Ce7N8Te2(20-1) slab in C2/m, #12 by r2SCAN+rVV10 → ionization potential 4.17 eV
CaAlSi in P63/mmc, (0001) surface by r2SCAN → surface energy 0.86 J/m²
Sc2CO in I41/amd, (001) surface by r2SCAN → work function 3.22 eV
VSb2 in I4/mcm, (101) surface by PBE → work function 4.18 eV